DFT results

[DFT-LDA] Bi6Te5Se [No. 156], -1% uniaxial strain parallel to [1-100]: volume = 32 Å³ per atom
[SevenNet-0 (machine-learned potential)] Ta3NbS10 [No. 25]: volume = 23 Å³ per atom